Calculated properties

ZnIn4Sn [No. 14] by r²SCAN => plasma frequency 5.23 eV, rms Fermi velocity 8.16 ×10⁵ m/s, resistivity times mean free path 15.6 ×10⁻¹⁶ Ω m², lowest plasma frequency 4.78 eV, highest plasma frequency 5.68 eV, resistivity times mean free path along best axis 13.5 ×10⁻¹⁶ Ω m²